Computed values

According to r2SCAN+rVV10 with HSE06 band edges, Pm-3m HfRu(110) on P2/c MgWO4(010) (remark: this method failed a lab check: a barrier's change between two metals on one substrate) has an n-type Schottky barrier height of 0.49 eV and a p-type Schottky barrier height of 4.32 eV.
At the r2SCAN+rVV10 level, Au(001)/NiSi$_{2}$(111) shows an interface separation energy of 2.42 J/m2, an effective work of adhesion min(W$_{sep}$, 2γ_metal) of 2.42 J/m2, a contact angle of 42 degrees and an interfacial spacing d of 1.93 Å.